Relaxed structures from a DFT study of SiH3SiHSiH3 adsorbed on Si-terminated C54-TiSi2(111) precovered with 1.7 C6H6 per nm²

They can include metastable forms and reference structures, such as a clean host or a free molecule. Learned potentials proposed many of the starting structures, and made any amorphous part.

A slab (C18H25Si67Ti32), relaxed in rev-vdW-DF2 with the first 40 atoms held:
142
Lattice="13.9682 0 0 -5.9337 13.0041 0 0 0 25" pbc="T T F"
Si 10.981 0.555 6
Si 1.509 2.181 6
Si 6.006 3.806 6
Si 10.502 5.432 6
Si 1.03 7.057 6
Si 5.526 8.683 6
Si -3.946 10.308 6
Si 0.551 11.934 6
Si 8.08 1.548 6.934
Si -1.392 3.174 6.934
Si 3.104 4.799 6.934
Si 7.601 6.425 6.934
Si -1.871 8.05 6.934
Si 2.625 9.676 6.934
Si 7.122 11.301 6.934
Si -2.35 12.927 6.934
Ti 13.449 0.798 7.256
Ti 3.977 2.423 7.256
Ti 8.473 4.049 7.256
Ti -0.999 5.674 7.256
Ti 3.498 7.3 7.256
Ti 7.994 8.925 7.256
Ti -1.478 10.551 7.256
Ti 3.019 12.176 7.256
Ti 6.051 0.165 8.19
Ti 10.548 1.791 8.19
Ti 1.076 3.416 8.19
Ti 5.572 5.042 8.19
Ti 10.068 6.667 8.19
Ti 0.597 8.293 8.19
Ti 5.093 9.918 8.19
Ti -4.379 11.544 8.19
Si 1.948 1.04 8.512
Si 6.445 2.666 8.512
Si 10.941 4.291 8.512
Si 1.469 5.917 8.512
Si 5.965 7.542 8.512
Si -3.506 9.168 8.512
Si 0.99 10.793 8.512
Si 5.486 12.419 8.512
Si 8.488 0.488 9.438
Si 12.983 2.117 9.448
Si 8.013 5.359 9.447
Si 7.548 10.238 9.426
Si -1.899 11.838 9.437
Si 3.519 3.705 9.454
Si -1.447 6.949 9.453
Si 3.048 8.586 9.458
Si 4.331 1.304 9.725
Si 8.827 2.942 9.735
Si -0.63 4.553 9.732
Si 3.855 6.171 9.739
Si -1.108 9.407 9.726
Si 3.365 11.073 9.738
Si 7.834 12.737 9.68
Si 8.361 7.827 9.773
Si 10.88 0.663 10.522
Si 5.917 3.924 10.537
Si 10.428 5.532 10.539
Si 5.51 8.804 10.537
Si -3.867 10.41 10.499
Si 0.492 12.059 10.516
Si 1.438 2.282 10.55
Si 0.963 7.161 10.56
Ti 6.776 1.546 11.107
Ti 1.825 4.766 11.136
Ti 6.329 6.397 11.146
Ti -3.112 8.014 11.15
Ti 1.346 9.661 11.131
Ti 5.868 11.291 11.116
Ti -3.574 12.911 11.111
Ti 11.29 3.143 11.155
Ti 3.894 2.555 11.893
Ti 8.355 4.223 11.879
Ti -1.074 5.78 11.896
Ti 3.39 7.419 11.909
Ti -1.507 10.675 11.883
Si 8.389 11.509 11.896
Ti 13.358 0.81 12.03
Ti 2.945 12.331 12
Ti 7.907 9.056 12.066
Si 8.715 6.709 12.244
Si 3.75 9.963 12.162
Si 4.712 0.227 12.264
Si 9.07 1.908 12.273
Si -0.274 3.416 12.253
Si 4.19 5.084 12.269
Si -0.751 8.319 12.261
Si 10.994 0.717 12.877
Si 1.609 2.034 12.916
Si 6.083 3.72 12.903
Si 10.593 5.353 12.902
Si 1.113 6.916 12.927
Si 5.537 8.467 12.88
Si -3.754 10.181 12.855
Si 0.621 11.812 12.857
Si 6.501 11.685 13.648
H 2.571 12.137 13.827
H 8.232 8.624 13.917
H 7.569 12.902 13.858
Si 4.132 11.928 14.439
Si 7.623 9.872 14.731
H 3.962 10.561 15.063
H -0.997 4.805 15.369
H 8.848 10.305 15.497
H 4.476 1.048 15.603
H 8.31 6.731 15.607
H -3.203 12.283 15.621
H 3.908 12.88 15.597
C 4.761 0.003 15.749
H 11.42 2.888 15.721
C -0.607 3.84 15.701
H 1.444 4.516 15.742
H 5.82 6.739 15.681
H 6.72 9.175 15.709
C 7.767 5.813 15.844
C -2.153 12.014 15.757
H 6.88 0.43 15.869
C 12.491 2.766 15.903
C 0.764 3.679 15.915
C 6.372 5.818 15.887
H -2.556 9.898 15.918
C -1.788 10.673 15.912
C 0.174 12.661 15.89
C 0.538 11.318 16.046
C 8.472 4.635 16.1
H 9.564 4.636 16.064
C -0.444 10.325 16.057
H 4.589 4.646 16.226
C 5.681 4.643 16.192
H -0.159 9.277 16.17
H 1.59 11.047 16.161
C 12.99 1.533 16.327
C 1.264 2.442 16.332
C 7.783 3.461 16.41
H 12.308 0.695 16.487
C 0.392 1.37 16.542
H 2.336 2.316 16.502
C 6.387 3.467 16.46
H 8.337 2.543 16.62
H 5.848 2.555 16.721
H 0.782 0.406 16.876

A slab (C18H25Si67Ti32), relaxed in rev-vdW-DF2 with the first 40 atoms held:
142
Lattice="13.9682 0 0 -5.9337 13.0041 0 0 0 25" pbc="T T F"
Si 10.981 0.555 6
Si 1.509 2.181 6
Si 6.006 3.806 6
Si 10.502 5.432 6
Si 1.03 7.057 6
Si 5.526 8.683 6
Si -3.946 10.308 6
Si 0.551 11.934 6
Si 8.08 1.548 6.934
Si -1.392 3.174 6.934
Si 3.104 4.799 6.934
Si 7.601 6.425 6.934
Si -1.871 8.05 6.934
Si 2.625 9.676 6.934
Si 7.122 11.301 6.934
Si -2.35 12.927 6.934
Ti 13.449 0.798 7.256
Ti 3.977 2.423 7.256
Ti 8.473 4.049 7.256
Ti -0.999 5.674 7.256
Ti 3.498 7.3 7.256
Ti 7.994 8.925 7.256
Ti -1.478 10.551 7.256
Ti 3.019 12.176 7.256
Ti 6.051 0.165 8.19
Ti 10.548 1.791 8.19
Ti 1.076 3.416 8.19
Ti 5.572 5.042 8.19
Ti 10.068 6.667 8.19
Ti 0.597 8.293 8.19
Ti 5.093 9.918 8.19
Ti -4.379 11.544 8.19
Si 1.948 1.04 8.512
Si 6.445 2.666 8.512
Si 10.941 4.291 8.512
Si 1.469 5.917 8.512
Si 5.965 7.542 8.512
Si -3.506 9.168 8.512
Si 0.99 10.793 8.512
Si 5.486 12.419 8.512
Si 8.499 0.463 9.45
Si -1.925 11.836 9.45
Si 13 2.079 9.454
Si 3.532 3.705 9.465
Si 8.026 5.337 9.452
Si -1.447 6.959 9.456
Si 3.05 8.607 9.451
Si 7.55 10.207 9.456
Si 4.342 1.292 9.736
Si 8.836 2.924 9.732
Si -0.653 4.545 9.724
Si 8.353 7.797 9.734
Si -1.116 9.426 9.735
Si 3.377 11.062 9.735
Si 7.873 12.674 9.738
Si 3.838 6.198 9.761
Si 10.909 0.669 10.543
Si 1.441 2.285 10.542
Si 5.981 3.904 10.511
Si 10.421 5.547 10.537
Si 0.987 7.178 10.515
Si 5.447 8.786 10.528
Si -4.011 10.426 10.525
Si 0.48 12.045 10.534
Ti 6.817 1.528 11.137
Ti 11.31 3.16 11.127
Ti 1.825 4.775 11.114
Ti 6.34 6.398 11.145
Ti -3.146 8.037 11.131
Ti 5.861 11.285 11.139
Ti -3.613 12.907 11.132
Ti 1.362 9.658 11.155
Ti 13.361 0.945 11.896
Ti 3.898 2.548 11.895
Ti 8.401 4.197 11.888
Ti -1.098 5.816 11.886
Ti 7.954 9.078 11.886
Ti -1.565 10.703 11.882
Ti 2.918 12.334 11.896
Ti 3.412 7.464 12
Si -0.286 3.481 12.246
Si 4.684 0.219 12.279
Si 9.194 1.855 12.263
Si 8.7 6.733 12.277
Si -0.806 8.377 12.281
Si 3.732 10.01 12.263
Si 8.235 11.616 12.273
Si 4.153 5.068 12.373
Si 1.038 6.971 12.849
Si 11.072 0.457 12.9
Si 1.6 2.108 12.904
Si 6.101 3.7 12.866
Si 10.586 5.351 12.897
Si 5.659 8.714 12.867
Si -3.846 10.248 12.886
Si 0.629 11.843 12.898
H 3.432 7.569 14.095
Si 3.906 6.138 14.472
H 7.107 6.492 14.941
H 1.276 4.349 15.09
H 12.497 2.892 15.436
H 10.142 2.087 15.47
H 1.733 8.75 15.629
H 4.005 9.759 15.694
H 7.112 12.566 15.714
H 1.453 0.298 15.756
C 10.374 3.105 15.793
C 11.696 3.555 15.775
Si 2.209 5.245 15.84
Si 5.86 6.384 15.754
C 1.85 9.822 15.797
C 3.124 10.391 15.83
C 7.909 11.828 15.836
H 6.553 10.147 15.935
H -0.275 10.183 15.933
C -4.726 12.243 15.861
C 7.595 10.472 15.957
C 0.722 10.629 15.968
C -3.705 11.301 16
H -2.662 11.624 16.006
C 3.273 11.765 16.037
H -0.945 5.22 16.14
C 8.615 9.528 16.095
C -4.019 9.942 16.115
H 4.271 12.208 16.064
H 8.312 3.613 16.202
C 9.348 3.96 16.203
C -1.976 4.862 16.166
H 8.372 8.467 16.171
H -3.22 9.203 16.21
C 0.871 12.003 16.18
C 2.147 12.571 16.215
H -0.01 12.635 16.316
H 8.196 0.64 16.379
H 1.404 6.336 16.48
H 5.969 5.18 16.639
C 9.648 5.263 16.604
C 10.968 5.715 16.585
H 5.763 7.591 16.641
H 2.862 4.45 16.926
H 8.848 5.929 16.933
H -2.766 6.735 16.897

A slab (C18H25Si67Ti32), relaxed in rev-vdW-DF2 with the first 40 atoms held:
142
Lattice="13.9682 0 0 -5.9337 13.0041 0 0 0 25" pbc="T T F"
Si 10.981 0.555 6
Si 1.509 2.181 6
Si 6.006 3.806 6
Si 10.502 5.432 6
Si 1.03 7.057 6
Si 5.526 8.683 6
Si -3.946 10.308 6
Si 0.551 11.934 6
Si 8.08 1.548 6.934
Si -1.392 3.174 6.934
Si 3.104 4.799 6.934
Si 7.601 6.425 6.934
Si -1.871 8.05 6.934
Si 2.625 9.676 6.934
Si 7.122 11.301 6.934
Si -2.35 12.927 6.934
Ti 13.449 0.798 7.256
Ti 3.977 2.423 7.256
Ti 8.473 4.049 7.256
Ti -0.999 5.674 7.256
Ti 3.498 7.3 7.256
Ti 7.994 8.925 7.256
Ti -1.478 10.551 7.256
Ti 3.019 12.176 7.256
Ti 6.051 0.165 8.19
Ti 10.548 1.791 8.19
Ti 1.076 3.416 8.19
Ti 5.572 5.042 8.19
Ti 10.068 6.667 8.19
Ti 0.597 8.293 8.19
Ti 5.093 9.918 8.19
Ti -4.379 11.544 8.19
Si 1.948 1.04 8.512
Si 6.445 2.666 8.512
Si 10.941 4.291 8.512
Si 1.469 5.917 8.512
Si 5.965 7.542 8.512
Si -3.506 9.168 8.512
Si 0.99 10.793 8.512
Si 5.486 12.419 8.512
Si 8.489 0.489 9.436
Si 8.012 5.359 9.446
Si 7.547 10.24 9.426
Si -1.902 11.835 9.438
Si 12.983 2.113 9.45
Si 3.519 3.708 9.454
Si -1.447 6.949 9.451
Si 3.047 8.59 9.457
Si 4.33 1.302 9.723
Si 8.826 2.944 9.733
Si -0.632 4.552 9.731
Si 3.853 6.176 9.733
Si -1.107 9.409 9.73
Si 3.369 11.075 9.742
Si 7.838 12.734 9.689
Si 8.363 7.826 9.772
Si 10.881 0.664 10.52
Si 5.921 3.928 10.534
Si 10.424 5.535 10.528
Si 0.956 7.169 10.545
Si 5.511 8.81 10.529
Si -3.878 10.406 10.509
Si 0.496 12.057 10.519
Si 1.438 2.286 10.554
Ti 6.774 1.547 11.104
Ti 1.824 4.775 11.136
Ti -3.11 8.011 11.149
Ti 1.349 9.661 11.137
Ti 5.873 11.296 11.128
Ti -3.577 12.913 11.112
Ti 11.289 3.145 11.157
Ti 6.333 6.403 11.151
Ti 3.894 2.556 11.888
Ti 8.36 4.227 11.88
Ti -1.075 5.783 11.89
Ti 3.393 7.424 11.906
Ti -1.506 10.675 11.89
Si 8.391 11.511 11.921
Ti 13.354 0.812 12.042
Ti 2.941 12.333 12.002
Ti 7.922 9.053 12.054
Si 4.197 5.086 12.237
Si 3.748 9.969 12.175
Si 4.708 0.228 12.26
Si 9.067 1.908 12.262
Si -0.278 3.427 12.258
Si 8.72 6.708 12.262
Si -0.75 8.319 12.276
Si 10.986 0.716 12.874
Si 1.61 2.039 12.914
Si 6.082 3.708 12.889
Si 10.598 5.357 12.893
Si 1.114 6.92 12.91
Si 5.546 8.493 12.866
Si -3.747 10.178 12.87
Si 0.619 11.821 12.861
Si 6.493 11.684 13.675
H 2.56 12.14 13.827
H 8.233 8.589 13.891
H 7.529 12.92 13.912
Si 4.122 11.925 14.445
Si 7.619 9.839 14.712
H 3.934 10.563 15.079
H 4.479 1.568 15.519
H 2.792 3.913 15.54
H 8.844 10.249 15.492
H 4.797 5.387 15.624
H -3.19 12.788 15.567
H 3.894 12.881 15.598
C 4.766 0.532 15.714
C 2.679 4.981 15.743
H 6.721 9.12 15.683
C -2.142 12.535 15.744
C 3.802 5.81 15.786
C 6.109 0.205 15.918
H 6.876 0.984 15.883
H 9.27 2.514 15.881
C 9.303 3.605 15.946
H 7.155 3.831 15.941
H 0.526 4.878 15.887
C 1.407 5.523 15.934
H 11.463 3.684 15.962
C 8.118 4.345 15.975
C 10.535 4.261 15.995
C 3.656 7.179 16.024
H -2.538 10.428 15.998
C -1.775 11.208 15.98
C 8.163 5.739 16.05
C 10.58 5.657 16.072
H -2.424 6.171 16.109
H 7.236 6.318 16.067
C 9.393 6.396 16.103
H 4.534 7.828 16.054
C 1.26 6.894 16.174
H 9.431 7.486 16.165
C 2.385 7.721 16.22
C -0.433 10.881 16.188
C 0.542 11.881 16.157
H 0.263 7.316 16.322
H 1.592 11.628 16.326
H 2.273 8.793 16.398
H -0.146 9.843 16.369

A slab (C18H25Si67Ti32), relaxed in rev-vdW-DF2 with the first 40 atoms held:
142
Lattice="13.9682 0 0 -5.9337 13.0041 0 0 0 25" pbc="T T F"
Si 10.981 0.555 6
Si 1.509 2.181 6
Si 6.006 3.806 6
Si 10.502 5.432 6
Si 1.03 7.057 6
Si 5.526 8.683 6
Si -3.946 10.308 6
Si 0.551 11.934 6
Si 8.08 1.548 6.934
Si -1.392 3.174 6.934
Si 3.104 4.799 6.934
Si 7.601 6.425 6.934
Si -1.871 8.05 6.934
Si 2.625 9.676 6.934
Si 7.122 11.301 6.934
Si -2.35 12.927 6.934
Ti 13.449 0.798 7.256
Ti 3.977 2.423 7.256
Ti 8.473 4.049 7.256
Ti -0.999 5.674 7.256
Ti 3.498 7.3 7.256
Ti 7.994 8.925 7.256
Ti -1.478 10.551 7.256
Ti 3.019 12.176 7.256
Ti 6.051 0.165 8.19
Ti 10.548 1.791 8.19
Ti 1.076 3.416 8.19
Ti 5.572 5.042 8.19
Ti 10.068 6.667 8.19
Ti 0.597 8.293 8.19
Ti 5.093 9.918 8.19
Ti -4.379 11.544 8.19
Si 1.948 1.04 8.512
Si 6.445 2.666 8.512
Si 10.941 4.291 8.512
Si 1.469 5.917 8.512
Si 5.965 7.542 8.512
Si -3.506 9.168 8.512
Si 0.99 10.793 8.512
Si 5.486 12.419 8.512
Si 8.022 5.359 9.443
Si 7.538 10.211 9.447
Si 8.498 0.475 9.461
Si 13.004 2.083 9.454
Si 3.524 3.711 9.452
Si -1.444 6.952 9.457
Si 3.044 8.589 9.455
Si -1.929 11.832 9.455
Si 4.317 1.298 9.72
Si -0.64 4.545 9.747
Si 3.858 6.174 9.736
Si 8.358 7.808 9.729
Si -1.122 9.418 9.729
Si 7.877 12.668 9.724
Si 8.832 2.946 9.752
Si 3.377 11.061 9.752
Si 10.925 0.644 10.487
Si 1.434 2.302 10.531
Si 5.943 3.935 10.523
Si 0.96 7.166 10.537
Si 5.456 8.793 10.53
Si -4.024 10.419 10.547
Si 0.492 12.057 10.511
Si 10.436 5.536 10.55
Ti 6.781 1.542 11.105
Ti 1.836 4.786 11.14
Ti -3.138 8.03 11.131
Ti 1.345 9.656 11.135
Ti 5.872 11.277 11.143
Ti -3.626 12.915 11.119
Ti 11.319 3.136 11.166
Ti 6.336 6.409 11.152
Ti 13.431 0.949 11.862
Ti 3.909 2.566 11.889
Ti -1.077 5.806 11.91
Ti 3.409 7.439 11.889
Ti 7.893 9.068 11.894
Ti -1.589 10.676 11.89
Ti 8.388 4.18 11.952
Ti 2.947 12.307 12.012
Si 4.678 0.222 12.245
Si 8.723 6.734 12.233
Si 3.724 9.956 12.25
Si -0.271 3.48 12.288
Si 4.198 5.112 12.275
Si -0.763 8.344 12.256
Si 8.233 11.604 12.278
Si 9.063 1.822 12.467
Si 11.165 0.53 12.798
Si 0.572 11.778 12.834
Si 1.626 2.111 12.895
Si 6.085 3.747 12.871
Si 10.589 5.339 12.911
Si 1.123 6.987 12.9
Si 5.6 8.582 12.894
Si -3.869 10.2 12.909
H 3.088 11.936 13.858
Si 8.726 3.233 14.396
Si 8.782 0.434 14.481
H 11.851 3.01 15.235
H 7.521 0.257 15.287
H 7.562 2.982 15.336
H 9.953 0.378 15.424
H -1.772 9.614 15.589
H -1.699 12.519 15.607
H 6.333 5.488 15.676
H 8.682 6.306 15.679
H -4.177 12.302 15.693
C 2.225 0.278 15.815
C 3.614 0.4 15.762
H 5.299 1.75 15.844
C 6.54 6.553 15.809
C 7.858 7.012 15.805
C -1.016 8.851 15.795
H 0.627 10.257 15.774
C 4.212 1.657 15.895
Si 10.561 3.422 15.872
H -2.447 7.231 15.852
C -1.396 7.516 15.943
C 0.329 9.212 15.897
H 0.342 1.32 16.036
C 1.43 1.413 16.001
H 4.456 7.101 15.956
C 5.488 7.458 15.967
C 8.126 8.375 15.96
H 9.158 8.732 15.953
C 2.029 2.669 16.143
C 3.419 2.79 16.087
C 1.295 8.236 16.142
C 5.756 8.822 16.129
C 7.075 9.28 16.125
H 3.887 3.773 16.184
C -0.43 6.538 16.191
H 2.348 8.517 16.213
H 7.283 10.346 16.24
H 1.405 3.555 16.282
H -0.729 5.493 16.296
C 0.916 6.898 16.289
H 4.934 9.532 16.251
H 10.719 4.832 16.358
H 1.674 6.134 16.479
H 10.325 2.564 17.077
